Computed values

According to rVV10, α-potassium ytterbium tungstate has a spin magnetic moment of Yb of 0.88 μB.